Pt2CuIn in P4/mmm | MS1 | average DOS within approximately ±0.2 eV of the Fermi level: 0.255 states/eV per atom | mean Fermi velocity ⟨vF⟩: 6.155 10⁵ m/s